First-principles data

clean Rh(111), surface Rh atom (bonded to 9 Rh, and to Cl of the adsorbate; level with the adsorbate-free surface's top heavy atom; one of 6 alike) beside intact adsorbed TiCl4, surface coverage 1.01 nm⁻²
functional: PBEsol ΔSCF on r²SCAN+rVV10 geometries
remark: its lab check passed, but had no case like this
Rh 3d5/2 binding energy (referenced to the Fermi level, calibrated to one measured line): 306.82 eV
Rh 3d5/2 core-level shift with respect to the substrate line: -0.40 eV